Computed values

Q: What does PBEsol at r2SCAN's lattice give for C on N's site next to Hf on Al's site in wurtzite AlN [P63mc] (charge 0, C3v symmetry, atom: the defect's C, with 3 Al and 1 Hf as neighbours)?
A: The largest wavenumber from the one-atom partial Hessian (rest of the lattice frozen) is 757 cm-1.

Task: estimate the PBEsol at r2SCAN's lattice result for Si on C's site next to vanadium (V, which isn't a vacancy) on Si's site in 4H-SiC [P63mc] (4H polytype, charge -1, C3v symmetry, atom: the defect's Si, with 3 Si and 1 V as neighbours).
Answer: largest wavenumber from the one-atom partial Hessian (rest of the lattice frozen) 466 cm-1